compound	space group	system	method	remark	result
IGZO (InGaZnO4)	P2/m	N–Sn complex (N_O–Sn_Ga), ordered-cation model, O site with local environment Ga×2, Zn×2, mean 2.03 Å, N↑ − N↓ equivalent to 1 μB at q = +3 and 0 μB at q = +2	HSE06	one charge is never the lowest (negative U); the pair isn't bound at some charges; such values missed their lab check	lattice relaxation energy in charge state +3, starting from the relaxed structure of charge state +2 1.18 eV; electron–phonon coupling strength (Huang–Rhys factor) in charge state +3, from the geometry of charge state +2 37; effective mode energy in charge state +3, one-dimensional +3/+2 configuration coordinate 28 meV; lattice relaxation energy in charge state +2, starting from the relaxed structure of charge state +3 1.43 eV; electron–phonon coupling strength (Huang–Rhys factor) in charge state +2, from the geometry of charge state +3 39; effective mode energy in charge state +2, one-dimensional +3/+2 configuration coordinate 34 meV
wurtzite GaN	P63mc	Mn on Ga's site next to interstitial H, net spin 3 μB at charge +2 and 4 μB at charge +1	HSE06	the pair isn't bound at some charges; such values missed their lab check	lattice relaxation energy in charge state +2, starting from the relaxed structure of charge state +1 0.63 eV; electron–phonon coupling strength (Huang–Rhys factor) in charge state +2, from the geometry of charge state +1 15; effective mode energy in charge state +2, one-dimensional +2/+1 configuration coordinate 37 meV; lattice relaxation energy in charge state +1, starting from the relaxed structure of charge state +2 0.77 eV; electron–phonon coupling strength (Huang–Rhys factor) in charge state +1, from the geometry of charge state +2 18; effective mode energy in charge state +1, one-dimensional +2/+1 configuration coordinate 39 meV
HfZrO4	Pc	Rh on Hf's site, net spin 0 μB at charge -1 and 1 μB at charge -2	r2SCAN	such values missed their lab check	lattice relaxation energy in charge state -1, starting from the relaxed structure of charge state -2 1.29 eV; electron–phonon coupling strength (Huang–Rhys factor) in charge state -1, from the geometry of charge state -2 33; effective mode energy in charge state -1, one-dimensional -1/-2 configuration coordinate 34 meV; lattice relaxation energy in charge state -2, starting from the relaxed structure of charge state -1 1.30 eV; electron–phonon coupling strength (Huang–Rhys factor) in charge state -2, from the geometry of charge state -1 39; effective mode energy in charge state -2, one-dimensional -1/-2 configuration coordinate 28 meV
4H-silicon carbide	-	As–B complex (As_Si–B_C), on the quasi-cubic site of C and the quasi-cubic site of Si, net spin 1 μB at charge +1 and 0 μB at charge 0	DD-r2SCAN	such values missed their lab check	lattice relaxation energy in charge state +1, starting from the relaxed structure of charge state 0 0.29 eV; electron–phonon coupling strength (Huang–Rhys factor) in charge state +1, from the geometry of charge state 0 4.3; effective mode energy in charge state +1, one-dimensional +1/0 configuration coordinate 55 meV; lattice relaxation energy in charge state 0, starting from the relaxed structure of charge state +1 0.38 eV; electron–phonon coupling strength (Huang–Rhys factor) in charge state 0, from the geometry of charge state +1 5.3; effective mode energy in charge state 0, one-dimensional +1/0 configuration coordinate 65 meV
monoclinic HfO2	P21/c	interstitial Ni, net spin 0 μB at charge 0 and 1 μB at charge -1	r2SCAN	one charge is never the lowest (negative U); one charge would lose its carrier to a band; from an extrapolated curve; such values missed their lab check	lattice relaxation energy in charge state -1, starting from the relaxed structure of charge state 0 0.70 eV; electron–phonon coupling strength (Huang–Rhys factor) in charge state -1, from the geometry of charge state 0 20
monoclinic zirconia	-	substitutional Ni on the Zr site (Ni_Zr), spin-polarized, total moment 2 μB at charge state 0 and 1 μB at charge state -1	HSE06	the same atoms are lower as another defect; from an extrapolated curve; such values missed their lab check	lattice relaxation energy in charge state 0, starting from the relaxed structure of charge state -1 1.25 eV; electron–phonon coupling strength (Huang–Rhys factor) in charge state 0, from the geometry of charge state -1 32
zircon (ZrSiO4)	-	substitutional P on the Si site (P_Si), spin-polarized, total moment 0 μB at charge state +1 and 1 μB at charge state 0	DD-r2SCAN	one charge is never the lowest (negative U); from an extrapolated curve; such values missed their lab check	lattice relaxation energy in charge state 0, starting from the relaxed structure of charge state +1 0.87 eV; electron–phonon coupling strength (Huang–Rhys factor) in charge state 0, from the geometry of charge state +1 14
zinc-blende SiGe	F-43m	vacancy–H complex (v_Si–H_i), atomically ordered alloy, net magnetization 2 μB/cell (q = -1), 1 μB/cell (q = -2)	r2SCAN	the spin is unsure; such values missed their lab check	lattice relaxation energy in charge state -1, starting from the relaxed structure of charge state -2 0.12 eV; electron–phonon coupling strength (Huang–Rhys factor) in charge state -1, from the geometry of charge state -2 8.7; effective mode energy in charge state -1, one-dimensional -1/-2 configuration coordinate 14 meV; lattice relaxation energy in charge state -2, starting from the relaxed structure of charge state -1 0.10 eV; electron–phonon coupling strength (Huang–Rhys factor) in charge state -2, from the geometry of charge state -1 7.1; effective mode energy in charge state -2, one-dimensional -1/-2 configuration coordinate 14 meV
boron nitride (BN)	F-43m	N self-interstitial (N_i), spin-polarized, total moment 2 μB at charge state +1 and 1 μB at charge state 0	HISS	such values missed their lab check	lattice relaxation energy in charge state +1, starting from the relaxed structure of charge state 0 0.70 eV; electron–phonon coupling strength (Huang–Rhys factor) in charge state +1, from the geometry of charge state 0 6.4; effective mode energy in charge state +1, one-dimensional +1/0 configuration coordinate 101 meV; lattice relaxation energy in charge state 0, starting from the relaxed structure of charge state +1 0.68 eV; electron–phonon coupling strength (Huang–Rhys factor) in charge state 0, from the geometry of charge state +1 5.9; effective mode energy in charge state 0, one-dimensional +1/0 configuration coordinate 107 meV
diamond cubic silicon	Fd-3m	C–Na complex (C_Si–Na_i), spin-polarized, total moment 0 μB at charge state +1 and 1 μB at charge state 0	HSE06	one charge is never the lowest (negative U); the pair isn't bound at some charges; such values missed their lab check	lattice relaxation energy in charge state +1, starting from the relaxed structure of charge state 0 1.07 eV
ZB indium phosphide	-	substitutional Na on the In site (Na_In), spin-polarized, total moment 1 μB at charge state -1 and 0 μB at charge state -2	HSE06	from an extrapolated curve; such values missed their lab check	lattice relaxation energy in charge state -1, starting from the relaxed structure of charge state -2 0.27 eV; electron–phonon coupling strength (Huang–Rhys factor) in charge state -1, from the geometry of charge state -2 20
wurtzite AlN	P63mc	C on N's site next to a vacancy of Al, net spin 1 μB at charge -1 and 0 μB at charge -2	r2SCAN	one charge is never the lowest (negative U); such values missed their lab check	lattice relaxation energy in charge state -1, starting from the relaxed structure of charge state -2 0.47 eV; electron–phonon coupling strength (Huang–Rhys factor) in charge state -1, from the geometry of charge state -2 6.8; effective mode energy in charge state -1, one-dimensional -1/-2 configuration coordinate 54 meV; lattice relaxation energy in charge state -2, starting from the relaxed structure of charge state -1 0.54 eV; electron–phonon coupling strength (Huang–Rhys factor) in charge state -2, from the geometry of charge state -1 7.3; effective mode energy in charge state -2, one-dimensional -1/-2 configuration coordinate 60 meV
beta-gallium oxide	-	Sn–vacancy complex (Sn_Ga–v_O), on the 6-fold O-coordinated Ga site (mean Ga–O 2.00 Å) and the 4-fold Ga-coordinated O site (mean O–Ga 2.01 Å), magnetic moment 1 μB in the +2 charge state and 0 μB in the +1 state, metastable configuration for charges +2 and +1	r2SCAN	one charge is never the lowest (negative U); the pair isn't bound at some charges; such values missed their lab check	lattice relaxation energy in charge state +2, starting from the relaxed structure of charge state +1 1.19 eV; electron–phonon coupling strength (Huang–Rhys factor) in charge state +2, from the geometry of charge state +1 47; effective mode energy in charge state +2, one-dimensional +2/+1 configuration coordinate 21 meV; lattice relaxation energy in charge state +1, starting from the relaxed structure of charge state +2 1.02 eV; electron–phonon coupling strength (Huang–Rhys factor) in charge state +1, from the geometry of charge state +2 39; effective mode energy in charge state +1, one-dimensional +2/+1 configuration coordinate 21 meV
alpha-quartz SiO2	P3221	C on O's site next to F on O's site, net spin 1 μB at charge +2 and 0 μB at charge +1, in a metastable form at charge +1	r2SCAN	one charge is never the lowest (negative U); a lower electronic state was found; the pair isn't bound at some charges; such values missed their lab check	lattice relaxation energy in charge state +2, starting from the relaxed structure of charge state +1 2.08 eV; lattice relaxation energy in charge state +1, starting from the relaxed structure of charge state +2 2.36 eV
c-indium oxide	-	Zn–vacancy complex (Zn_In–v_In), first In site 6-coordinate by O, mean 2.18 Å, second In site 6-coordinate by O, mean 2.19 Å, spin-only moments 2 μB (charge 0) and 1 μB (charge -1)	HISS	a lower electronic state was found; such values missed their lab check	lattice relaxation energy in charge state 0, starting from the relaxed structure of charge state -1 1.73 eV; electron–phonon coupling strength (Huang–Rhys factor) in charge state 0, from the geometry of charge state -1 63; effective mode energy in charge state 0, one-dimensional 0/-1 configuration coordinate 25 meV; lattice relaxation energy in charge state -1, starting from the relaxed structure of charge state 0 1.97 eV; electron–phonon coupling strength (Huang–Rhys factor) in charge state -1, from the geometry of charge state 0 60; effective mode energy in charge state -1, one-dimensional 0/-1 configuration coordinate 31 meV
cubic gallium arsenide	-	substitutional Ir on the Ga site (Ir_Ga), spin-polarized, total moment 0 μB at charge state +2 and 1 μB at charge state +1	DD-r2SCAN	such values missed their lab check	lattice relaxation energy in charge state +2, starting from the relaxed structure of charge state +1 0.14 eV; electron–phonon coupling strength (Huang–Rhys factor) in charge state +2, from the geometry of charge state +1 9.4; effective mode energy in charge state +2, one-dimensional +2/+1 configuration coordinate 13 meV; lattice relaxation energy in charge state +1, starting from the relaxed structure of charge state +2 0.15 eV; electron–phonon coupling strength (Huang–Rhys factor) in charge state +1, from the geometry of charge state +2 9.7; effective mode energy in charge state +1, one-dimensional +2/+1 configuration coordinate 14 meV
wurtzite zinc oxide	P63mc	substitutional C on the O site (C_O), spin-polarized, total moment 2 μB at charge state 0 and 1 μB at charge state -1	HISS	such values missed their lab check	lattice relaxation energy in charge state 0, starting from the relaxed structure of charge state -1 0.84 eV; electron–phonon coupling strength (Huang–Rhys factor) in charge state 0, from the geometry of charge state -1 29; effective mode energy in charge state 0, one-dimensional 0/-1 configuration coordinate 25 meV; lattice relaxation energy in charge state -1, starting from the relaxed structure of charge state 0 0.85 eV; electron–phonon coupling strength (Huang–Rhys factor) in charge state -1, from the geometry of charge state 0 28; effective mode energy in charge state -1, one-dimensional 0/-1 configuration coordinate 26 meV
zinc-blende gallium phosphide	F-43m	substitutional Ti on the Ga site (Ti_Ga), spin-polarized, total moment 0 μB at charge state +1 and 1 μB at charge state 0	HSE06	such values missed their lab check	lattice relaxation energy in charge state +1, starting from the relaxed structure of charge state 0 0.16 eV; electron–phonon coupling strength (Huang–Rhys factor) in charge state +1, from the geometry of charge state 0 5.2; effective mode energy in charge state +1, one-dimensional +1/0 configuration coordinate 28 meV; lattice relaxation energy in charge state 0, starting from the relaxed structure of charge state +1 0.16 eV; electron–phonon coupling strength (Huang–Rhys factor) in charge state 0, from the geometry of charge state +1 5.2; effective mode energy in charge state 0, one-dimensional +1/0 configuration coordinate 29 meV
Si2N2O	Cmc21	vanadium (V, which isn't a vacancy) on Si's site, net spin 2 μB at charge -1 and 3 μB at charge -2	HISS	such values missed their lab check	lattice relaxation energy in charge state -1, starting from the relaxed structure of charge state -2 1.22 eV; electron–phonon coupling strength (Huang–Rhys factor) in charge state -1, from the geometry of charge state -2 25; effective mode energy in charge state -1, one-dimensional -1/-2 configuration coordinate 42 meV; lattice relaxation energy in charge state -2, starting from the relaxed structure of charge state -1 1.12 eV; electron–phonon coupling strength (Huang–Rhys factor) in charge state -2, from the geometry of charge state -1 24; effective mode energy in charge state -2, one-dimensional -1/-2 configuration coordinate 40 meV
β-silicon nitride	P63/m	O–vacancy complex (O_N–v_N), first N site 3-coordinate by Si, mean 1.73 Å, second N site 3-coordinate by Si, mean 1.74 Å, spin-only moments 1 μB (charge -1) and 0 μB (charge -2)	r2SCAN	such values missed their lab check	lattice relaxation energy in charge state -1, starting from the relaxed structure of charge state -2 0.98 eV; electron–phonon coupling strength (Huang–Rhys factor) in charge state -1, from the geometry of charge state -2 27; effective mode energy in charge state -1, one-dimensional -1/-2 configuration coordinate 30 meV; lattice relaxation energy in charge state -2, starting from the relaxed structure of charge state -1 0.84 eV; electron–phonon coupling strength (Huang–Rhys factor) in charge state -2, from the geometry of charge state -1 20; effective mode energy in charge state -2, one-dimensional -1/-2 configuration coordinate 34 meV
diamond (carbon)	-	Be–O complex (Be_C–O_C), spin-polarized, total moment 1 μB at charge state -1 and 0 μB at charge state -2	r2SCAN	such values missed their lab check	lattice relaxation energy in charge state -1, starting from the relaxed structure of charge state -2 0.22 eV; electron–phonon coupling strength (Huang–Rhys factor) in charge state -1, from the geometry of charge state -2 2.9; effective mode energy in charge state -1, one-dimensional -1/-2 configuration coordinate 76 meV; lattice relaxation energy in charge state -2, starting from the relaxed structure of charge state -1 0.18 eV; electron–phonon coupling strength (Huang–Rhys factor) in charge state -2, from the geometry of charge state -1 2.6; effective mode energy in charge state -2, one-dimensional -1/-2 configuration coordinate 69 meV
rhombohedral lanthanum aluminate	R-3c	substitutional Sb on the Al site (Sb_Al), spin-polarized, total moment 0 μB at charge state +2 and 1 μB at charge state +1	HISS	one charge is never the lowest (negative U); from an extrapolated curve; such values missed their lab check	lattice relaxation energy in charge state +1, starting from the relaxed structure of charge state +2 1.83 eV; electron–phonon coupling strength (Huang–Rhys factor) in charge state +1, from the geometry of charge state +2 26
zinc-blende aluminum arsenide	F-43m	interstitial H atom (H_i), spin-polarized, total moment 1 μB at charge state 0 and 0 μB at charge state -1	DD-r2SCAN	one charge is never the lowest (negative U); from an extrapolated curve; such values missed their lab check	lattice relaxation energy in charge state 0, starting from the relaxed structure of charge state -1 0.65 eV; electron–phonon coupling strength (Huang–Rhys factor) in charge state 0, from the geometry of charge state -1 29
sapphire (alumina)	-	substitutional C on the O site (C_O), N↑ − N↓ equivalent to 1 μB at q = -1 and 0 μB at q = -2, higher-lying local minimum at q = -2	DD-r2SCAN	such values missed their lab check	lattice relaxation energy in charge state -1, starting from the relaxed structure of charge state -2 1.39 eV; electron–phonon coupling strength (Huang–Rhys factor) in charge state -1, from the geometry of charge state -2 18; effective mode energy in charge state -1, one-dimensional -1/-2 configuration coordinate 69 meV; lattice relaxation energy in charge state -2, starting from the relaxed structure of charge state -1 1.37 eV; electron–phonon coupling strength (Huang–Rhys factor) in charge state -2, from the geometry of charge state -1 18; effective mode energy in charge state -2, one-dimensional -1/-2 configuration coordinate 69 meV